Computed values

According to PBEsol, neutral Ge_Ir (site 3 of 3) in Sr2Ir4GeSb3 (P-4m2) (vs. pure elements, 30 atoms/cell) has an E_f of 0.85 eV.
At the r2SCAN level, neutral V_C (site 2 of 2) in Zr8C4N3O (R-3m) (vs. pure elements, 32 atoms/cell) shows an E_f of 2.20 eV.
At the PBEsol level, neutral V_Se (next to 4 Pb and 2 Sn) in Pb3SnSSe3 (Amm2) (vs. pure elements, 32 atoms/cell) shows an E_f of 2.18 eV.
According to vdW-DF2, neutral V_C (site 3 of 5) in Zr2Ta2WC5 (Cm) (vs. pure elements, 30 atoms/cell) (remark: doubtful: it includes the strain energy of another functional's geometry) has an E_f of 0.97 eV.
According to r2SCAN, neutral V_Al (6-fold site) in Ir2Cu3Al3 (P3m1) (vs. pure elements, 32 atoms/cell) has an E_f of 2.25 eV.
According to PBEsol, neutral V_Bi in Bi2InSe4Cl (C2/m) (vs. pure elements, 24 atoms/cell) has an E_f of 3.36 eV.
According to revTPSS, neutral Se_Pb (site 1 of 2) in Pb2SeTe (C2/m) (vs. pure elements, 36 atoms/cell) (remark: doubtful: it includes the strain energy of another functional's geometry) has an E_f of 1.83 eV.
According to PBEsol, neutral V_Al (next to 6 Al and 6 Cu) in Ag2Cu3Al2 (R3m) (vs. pure elements, 28 atoms/cell) has an E_f of 1.37 eV.
At the r2SCAN level, neutral C_i in YbRhIn5 (P4/mmm) (vs. pure elements, 28 atoms/cell) (remark: doubtful) shows an E_f of 2.07 eV.
At the rMS-RPBEl level, neutral V_Se in TaMoS3Se (P-3m1) (vs. pure elements, 36 atoms/cell) (remark: doubtful: it includes the strain energy of another functional's geometry) shows an E_f of 1.90 eV.
At the optB88-vdW level, neutral V_Ag in Sr6AgIn (C2/m) (vs. pure elements, 32 atoms/cell) (remark: doubtful: it includes the strain energy of another functional's geometry) shows an E_f of 0.89 eV.
At the HSE06 level, neutral V_Te (site 1 of 4) in Zn2SeTe (R3m) (vs. pure elements, 48 atoms/cell) (remark: doubtful: it includes the strain energy of another functional's geometry) shows an E_f of 3.30 eV.
According to optPBE-vdW, neutral V_U in USbTe (P4/nmm) (vs. pure elements, 24 atoms/cell) (remark: doubtful: it includes the strain energy of another functional's geometry) has an E_f of 1.53 eV.
According to revTPSS, a neutral Mg vacancy in MgScNi4 (F-43m) (24-atom cell, from the pure elements) (remark: doubtful: it includes the strain energy of another functional's geometry) has an E_f of 2.37 eV.
According to LDA, neutral V_N (next to 1 Al, 2 Ga and 1 In) in InGa5Al2N8 (P-4m2) (vs. pure elements, 32 atoms/cell) (remark: doubtful: it includes the strain energy of another functional's geometry) has an E_f of 3.96 eV.
At the PET-MAD-S 1.6 (machine-learned potential) level, a neutral Se vacancy (site 1 of 3) in Pt5S4Se3Te3 (P1) (30-atom cell, from the pure elements) (remark: doubtful: it includes the strain energy of another functional's geometry) shows an E_f of 1.62 eV.
According to PBEsol, neutral V_Ag in AgCd2GaSe4 (Cm) (vs. pure elements, 32 atoms/cell) has an E_f of 0.69 eV.
At the HSE06 level, neutral Cl_Br in Li4Cl3Br (Pm-3m) (vs. pure elements, 32 atoms/cell) (remark: doubtful: it includes the strain energy of another functional's geometry) shows an E_f of -0.57 eV.
According to PET-OMAD-S (machine-learned potential), neutral V_Ti (site 2 of 5) in Ti5Cu3Al2 (P3m1) (vs. pure elements, 40 atoms/cell) has an E_f of 1.82 eV.
At the MS0 level, a neutral O interstitial in Ba3FeBi2O9 (P-3m1) (30-atom cell, from the pure elements) (remark: doubtful: it includes the strain energy of another functional's geometry) shows an E_f of 0.99 eV.
At the SevenNet-l3i5 (machine-learned potential) level, neutral O_i in In4Al3P7 (R3m) (vs. pure elements, 42 atoms/cell) shows an E_f of -2.19 eV.
According to PBEsol, a neutral Te-on-Bi antisite (site 2 of 2) in Ba8Bi5Te (I-4) (28-atom cell, from the pure elements) has an E_f of -1.95 eV.
According to r2SCAN+D3(BJ)+SOC, neutral V_C (next to 3 Hf and 3 Mo) in Hf3MoC2Si2 (P3m1) (vs. pure elements, 32 atoms/cell) (remark: doubtful: it includes the strain energy of another functional's geometry) has an E_f of 2.13 eV.
According to LDA, neutral V_Al (next to 4 As) in GaAl3PAs3 (P3m1) (vs. pure elements, 32 atoms/cell) (remark: doubtful: it includes the strain energy of another functional's geometry) has an E_f of 3.99 eV.